| crystal | symmetry | method | result |
|---|---|---|---|
| Sr3La(CN2)2F5 | Cm | DFT-HSE06 | theoretical lowest direct bandgap 5.65 eV; theoretical energy gap including spin-orbit interaction 5.48 eV |
| In3GaO6 | R-3 | DFT-HSE06 | theoretical lowest direct bandgap 3.12 eV; theoretical energy gap including spin-orbit interaction 3.03 eV; ρ_calc 6.97 g cm⁻³; E_hull (compound itself excluded from the hull) 26 meV per atom |